The reaction Br* + H* → HBr(g) (recombinative desorption) at two neighbouring rebonded atoms at a step's foot (Ge-Br and Ge-H) on otherwise hydrogen-terminated Si(001) 2x1 surface with rebonded SB-type steps (slab model with a 4.73 nm² lateral cell) was studied in r2SCAN+rVV10 (remark: this method missed its lab check on barriers; a state with two lone dangling bonds may have a lower, spin-polarized form; no saddle was found), where its forward reaction barrier, Ea,fwd equals 2.56 eV.
Within DLPNO-CCSD(T)/CBS//B3LYP-D4 plus ωB97M-V/SMD solvation, cleavage of Si(OH)3-SiH2BH3⁻ at its Si-Si bond by OH⁻ in water, as a cluster model for boron-doped silicon (extra explicit waters: 3, etchant: 1 M, mechanism: associative, path: alternative to the lowest found) (remark: this method missed its lab check; continuum solvation is poor at so high a charge) is found to have a Gibbs energy of activation at 25 °C taken as the largest increase from the reactants or any preceding minimum of 88.5 kJ mol⁻¹.
Within LAK on r2SCAN geometries, a Zn atom (bonded to 5 O; 3.97 Å from the defect) at interstitial H (charge +1; as a hydroxyl; nearest metals Ga at 2.4 Å, Zn at 2.7 Å, In at 2.7 Å, Ga at 2.8 Å and In at 3.2 Å) in amorphous oxide with a metal composition of In:Ga:Zn = 3:2:1 (remark: such values missed their lab check; a learned potential made the glass) is found to have a zinc-67 quadrupolar coupling C_Q of -14.6 MHz.
Within DFT (r2SCAN), an In atom (bonded to 5 O; to 4 O without the defect; 2.99 Å from the defect) at an O vacancy with one H 3.9 Å away (charge -1; as H on metal; the missing O was bonded to 1 In and 3 Zn; the metals nearest to the vacant site are In at 1.7 Å, Zn at 1.8 Å, In at 2.4 Å, In at 2.5 Å and Zn at 3.2 Å) in amorphous In-Zn-O with In:Zn = 1:2 (remark: not checked against measurements; a learned potential made the glass; it may ionize in a larger cell; metals trap two of the electrons, and in HSE06 such forms are almost never as stable as charge +1; includes a lasting rearrangement of the glass; without the cell's charged background, about 0.2 eV higher per unit of positive charge; with the core hole its sign may differ) is found to have an In 1s binding energy shift in the initial-state approximation, relative to the In mean in the pristine film of -0.23 eV and an In 1s binding energy shift without final-state effects, relative to the same atom in the absence of the defect of -0.38 eV.
The etch step HCl(g) → Cl (on 1 Hf) + H (on 1 O), with the surface's Hf-F and Hf-F formed, and O-Hf and Hf-F parted (HCl splitting its H-Cl bond, starting over Hf and O) on F-terminated m-HfO2(-111) (18.3 F nm⁻²) (periodic surface cell, 1.31 nm² in area) was studied in r2SCAN+rVV10 (remark: the saddle covers only a later part of the step; the surface is metastable, as it has a lower form), where its Bader charge of the reacting O atom in the activated complex equals -1.31 e, its Bader charge of the reacting Hf atom in the activated complex equals 2.78 e, its Bader charge of the reacting Cl atom in the activated complex equals -0.53 e and its Bader charge of the reacting H atom in the activated complex equals 0.55 e.
Within LC-ωPBE-D3(BJ)/SMD//B3LYP-D4, the reaction of H3O⁺(aq) with the SiO2 model cluster Si(OSiH3)(OH)2-OSiH3 that hydrolyzes the Si–O bond (plus 4 explicit H2O, etchant conc. 1 M, proceeding associatively) (remark: this method missed its lab check; probably too high, as the hydronium must stay beside the bond) is found to have a reactant-complex free energy at 25 °C, referenced to the free reactants of 23.9 kJ mol⁻¹, a relative Gibbs energy of intermediate 1 (adduct, 25 °C, separated reactants = 0) of 73.2 kJ mol⁻¹, a second-intermediate free energy referenced to the free reactants (adduct, 25 °C) of 79.6 kJ mol⁻¹, a Gibbs free energy of the third intermediate (adduct) relative to the separated reactants at 25 °C of 82.4 kJ mol⁻¹ and a G_rel of the product complex (25 °C, reference: infinitely separated reactants) of 48.5 kJ mol⁻¹.
One impact of a neutral 25 eV Ar atom on amorphous SiO2 with a free OH surface concentration of 1.4 × 10¹⁴ cm⁻² (incident along the normal, aimed at a point 0.1 Å from the highest Si atom, on a line that passes 1.28 Å from O at the top and 1.96 Å from H 0.1 Å above the top, slab at 0 K, depths below the host's highest atom, negative above it) was studied in r2SCAN molecular dynamics (remark: the total energy wasn't well conserved; one trajectory, not a mean; a learned potential made the glass), where its slab kinetic energy at 502 fs equals 4.98 eV.
the reaction AlH3(N(CH3)3)* → AlH3* + N(CH3)3* on Al/Cu-terminated θ-CuAl2(101) was studied in optB88-vdW//rev-vdW-DF2 (remark: the same calculation in rev-vdW-DF2 missed its lab check; a bond is so stretched that an adsorbate may be little more than its pieces; the barrier may be far too high, as the path may not begin at the reactant's lowest pose; it probably has a faster way to split), where its activation energy from the adsorbed reactant equals 0.62 eV.
Within PBEsol on rescaled r2SCAN geometries, vacancy-trapped boron in niobium (space group Im-3m, #229) (B coordinated by 11 Nb, vacancy formation energy included, relative to α-rhombohedral boron) (remark: not checked against measurements) is found to have a dissolution energy neglecting zero-point vibrations of 1.40 eV.
Within HSE06//r2SCAN+rVV10, hydroxylated α-Al2O3(1-102), with 4.1 terminal OH and 4.1 bridging OH per nm², after replacing 5.8 OH per nm² by Br (1.22 nm² cell) (remark: a rebuilt layer, which a real surface needn't reach; the starting surface has a lower form) is found to have a highest occupied state of the slab's upper half relative to the vacuum level of -7.84 eV and a local LUMO energy in the slab's upper half (vacuum level as zero) of -2.59 eV.
gaseous Co(CO)2(NO)(SMe2) (name: dicarbonyl(dimethyl sulfide)(nitrosyl)cobalt) was studied in ωB97X-D3(BJ), where its central atom–ligand distance d(Co–C) equals 1.836 Å, its d(Co–N) equals 1.704 Å, its d(Co–S) equals 2.307 Å, its bond angle ∠(C–Co–C) equals 103 deg, its θ_C-Co-N equals 120 deg and its θ_C-Co-S equals 101 deg.
One Kr atom in amorphous Sc2O3 (at one cell's bottleneck, in a ring of 5 Sc and 5 O atoms, centred 1.29 Å from the nearest atom of the undisturbed glass, closest contact Kr to O 2.54 Å) was studied in transition-state theory on r2SCAN+rVV10 (remark: not checked against measurements; a learned potential made the glass; bonds of the glass change; a lower path may be missing; uncertain by an order of magnitude or more; a real film may be far more permeable), where its log10 of that cell's dilute-gas permeability in mol/(m s Pa) at 25 °C equals -113.8, its log10 of that cell's dilute-gas permeability in mol/(m s Pa) at 200 °C equals -77.0 and its log10 of that cell's dilute-gas permeability in mol/(m s Pa) at 400 °C equals -58.4.
Within LAK on r2SCAN geometries, an O atom (bonded to 1 In and 3 Zn; 3.34 Å from the defect) at an O vacancy with one H 4.4 Å away (charge +1; as H on metal; the missing O was bonded to 2 Ga and 1 Zn; the metals nearest to the vacant site are Ga at 1.8 Å, Ga at 2.0 Å, Zn at 2.7 Å, Zn at 2.9 Å and Zn at 3.2 Å) in a-InGaZnO4 model prepared by cooling at 3 K/ps (remark: such values missed their lab check; a learned potential made the glass) is found to have a NQCC C_Q for ¹⁷O of 0.87 MHz.
Within optB86b-vdW on r2SCAN geometries, vacancy-mediated La diffusion in nickel monoaluminide (space group Pm-3m, #221) (on the Al sublattice, in a pair with one Al vacancy) (remark: the same calculation in r2SCAN missed its lab check) is found to have an Ea for diffusion at constant cv of 1.07 eV.
aqueous Ta-O scission with HF2⁻ as the etching species (TaO(OH)2-OTaO(OH)2 cluster for Ta2O5) (3 additional explicit water molecules, 1 M etchant, pathway in which the metal first binds the incoming group) was studied in ωB97M-V/C-PCM//B3LYP-D4 (remark: this method missed its lab check; the change with temperature is unreliable; the metal has fewer neighbors than in many solids, so may react far more easily than its film; the metal may hold too few waters; ωB97M-V's barriers on metals are below measured ones; forms with a further bridge, which can be much lower, were left out), where its log10 of the Eyring rate constant per bond (s⁻¹) at 80 °C and 1 M etchant equals 0.6.
Within rev-vdW-DF2//r2SCAN+rVV10, AsH3 on the clean bixbyite In2O3(111) surface (intact molecule, surface coverage 0.56 nm^-2) (remark: not checked against measurements; at best metastable, as a reacted form is lower in r2SCAN+rVV10) is found to have an adsorption energy (negative if bound) of -0.48 eV.
Within HSE06 on r2SCAN geometries, a Ga atom (bonded to 5 O; 3.93 Å from the defect) at an O vacancy holding two H (charge 0; as two H on metals; the missing O was bonded to 4 In; nearest metals In at 2.2 Å, In at 2.3 Å, In at 2.4 Å, In at 2.8 Å and Zn at 3.0 Å) in amorphous oxide with a metal composition of In:Ga:Zn = 2:1:3 (remark: such values missed their lab check; a learned potential made the glass) is found to have a C_Q(⁷¹Ga) of -6.1 MHz.
The reaction Al-O + NH3 → Al-NH2 + H-O of one molecule with one Al-O bond in Al3O3N glass (one representative 1.98 Å bond, attacked Al coordinated by 3 O and 2 N, leaving O by 3 Al at 88° and 123° to that bond) was studied in PBE0-D3(BJ) on r2SCAN+rVV10 geometries (remark: a learned potential made the glass), where its calculated Γ-point band gap of the cell before the molecule is introduced equals 5.47 eV, its calculated Γ–Γ gap of the periodic cell at the reactant-complex geometry equals 5.50 eV, its calculated transition-state band gap at Γ equals 5.49 eV and its calculated Γ–Γ gap of the periodic cell in the product configuration equals 5.61 eV.
Within DFT (r2SCAN), vacancy-mediated Hf diffusion in dititanium nitride (space group P42/mnm, #136) (on the Ti sublattice, in a pair with one Ti vacancy) (remark: this method missed its lab check) is found to have an Ea for diffusion at constant cv of 2.28 eV.
Within transition-state theory on r2SCAN+rVV10 with RPBE's prefactor, a single adatom of Sb at a step of type A (square microfacet) on Ni(111) (remark: this method missed its lab check on barriers) is found to have a per-path rate constant for hopping along the foot of the step at 25 °C of 1.1e+06 s⁻¹, a per-path rate constant for hopping along the foot of the step at 100 °C of 2.1e+07 s⁻¹, a per-path rate constant for hopping along the foot of the step at 250 °C of 6e+08 s⁻¹ and a per-path rate constant for hopping along the foot of the step at 400 °C of 3.9e+09 s⁻¹.
A surface Mo atom (bonded to O and 10 Mo, and to F and Cl of the adsorbate; 1.1 Å below the adsorbate-free surface's top heavy atom; one of 2 alike) beside reacted ClF3 (split into Cl (on Mo) and 3 × F (on Mo)) on O(2×1)/Mo(110) with threefold-hollow adsorption at θ_O = 0.5 (coverage 0.89 × 10¹⁴ cm⁻²) was studied in r2SCAN+rVV10 (remark: other products may be lower), where its Mo-O bond distance equals 2.02 Å, its shortest Mo-Mo bond distance equals 2.67 Å, its max. Mo-Mo bond distance equals 3.22 Å, its Mo–F bond length to the adsorbate equals 2.23 Å and its Mo–Cl bond length to the adsorbate equals 2.52 Å.
Within r2SCAN+rVV10, GaEt3 adsorbed on bare β-Si3N4(0001) (intact molecule, surface coverage 0.67 nm^-2) (remark: partly dissociated, with a bond stretched by over 18%; the surface is metastable, as it has a lower form; at best metastable, as a reacted form is lower in r2SCAN+rVV10) is found to have a net charge of the adsorbed species by Bader partitioning of -0.03 e and a ΔE_vac on adsorption of -1.14 eV.
tungsten disulfide (space group P63/mmc, #194) (2H) was studied in optB88-vdW, where its a-axis lattice constant equals 3.194 Å and its c lattice constant equals 12.537 Å.
The etch step CH2F2(g) → CH2 (on 1 N) + 2 F (each on 1 Al), with the surface's Al-N formed, and Al-N parted (CH2F2 breaking its C-F bond) on bare AlN(10-10) (0.93 nm² cell) was studied in r2SCAN+rVV10 (remark: crowded by its periodic images), where its scissile F–C bond length in the transition structure equals 1.99 Å and its transition-state imaginary frequency ν‡ (lower limit) equals 216 cm-1.